Calculated properties

K2CoO2 (space group P21/c)
functional: r2SCAN+U
m_h* (∥ c): 27 m₀